Simulation summary

r2SCAN+rVV10 run on otherwise clean Si(001)-2×1, reaction AlCl2* → AlCl* + Cl* (decomposition of an adsorbed fragment; the group's Cl moves to a surface Si atom that is three or more bonds from its site) at neighbouring atoms of two dimers in one row (Si-AlCl2 and Si-Cl), 2.36 nm² cell (remark: the surface rearranged as it relaxed) finished: TS bond length of the new Cl-Si bond = 2.14 Å, TS bond length of the scissile Al-Cl bond = 2.90 Å